DFT results

We ran B3LYP-D4/C-PCM on the fourth transition state in the aqueous oxidation of the Si-B bond of SiH2(OH)-BH3⁻ (a cluster model of boron-doped silicon) by H2SO5 (3 further explicit waters, etchant at 1 mol/L, its parts already together, multistep oxidation; at this point: B-O forms, Si-B breaks, O-O breaks and 2 H transfers) and found that its interatomic distance r(Si-B) for the bond to the departing group is 2.533 Å and its imaginary-mode frequency νi (magnitude) is 684 cm⁻¹.